First-principles data

According to WC, Ni-site Co (Co_Ni) in tetragonal Fe2PdNi (space group P4/mmm, #123) (25% Co) has a density of states within about 0.4 eV of the Fermi level of 0.852 states/eV per atom, a spin polarisation near the Fermi level of -36.88 %, a net spin moment of the cell of 26.34 μB and a largest spin moment on one atom of 2.690 μB.

At the r2SCAN+rVV10 level, monoclinic WAlN2 (space group Cm, #8) shows a density of states within about 0.4 eV of the Fermi level of 0.185 states/eV per atom.

According to LDA, N-site S (S_N) in WC-type WN (1 in 18) has a density of states within about 0.4 eV of the Fermi level of 0.498 states/eV per atom.

At the vdW-DF-cx level, a neutral vacant Ir site (Va_Ir) in tetragonal TiIrO4 (space group P-421m, #113) (24-atom cell) shows a density of states within about 0.4 eV of the Fermi level of 0.475 states/eV per atom.

According to PW91, Ru-site Fe (Fe_Ru) in tetragonal Ru2ZnSi (space group P4/mmm, #123) (25% Fe) has a density of states within about 0.4 eV of the Fermi level of 0.762 states/eV per atom, a spin polarisation near the Fermi level of -40.44 %, a net spin moment of the cell of 1.764 μB and a largest spin moment on one atom of 1.384 μB.

According to PBE, Ta substituting for Ti in TiNiSi2 (space group Pmmm) (under +1.5% of biaxial strain in the (010) plane ({110} on the underlying tetragonal axes), 25% Ta) has a density of states within about 0.4 eV of the Fermi level of 0.502 states/eV per atom.

At the LDA level, P-site S (S_P) in hexagonal MoP (space group P63/mmc, #194) (25% S) shows a density of states within about 0.4 eV of the Fermi level of 0.429 states/eV per atom.

According to PBE+D4, the hcp Zn(11-20) surface (9.2 Å film) (remark: doubtful) has a density of states within about 0.4 eV of the Fermi level of 0.383 states/eV per atom.

At the r2SCAN level, rocksalt GeC shows a density of states within about 0.4 eV of the Fermi level of 0.326 states/eV per atom.

According to PBE, hexagonal LaZn5 (space group P6/mmm, #191) has a density of states within about 0.4 eV of the Fermi level of 0.395 states/eV per atom.

According to r2SCAN, orthorhombic Nb2MoSi6 (space group C222, #21) has a density of states within about 0.4 eV of the Fermi level of 0.293 states/eV per atom.

According to r2SCAN, a two-dimensional crystal of MnPTe3 has a density of states within about 0.4 eV of the Fermi level of 0.295 states/eV per atom, a spin polarisation near the Fermi level of 33.85 % and a largest spin moment on one atom of 4.249 μB.